Computed values

r2SCAN+rVV10 gives Na2SnSe3 in Cmc21 an E_B of the lowest-lying exciton with ionic screening included of 0.0984 eV, a radius a_X of the lowest-lying exciton (lattice polarisation included) of 11.0 Å, an energy below which phonons contribute 90% of the ionic screening of 35 meV, a relative reduction in the lowest exciton's binding energy due to phonon screening of 37 % and a binding energy of the direct exciton normalized to the energy of the highest-lying polar phonon modes of 2.84.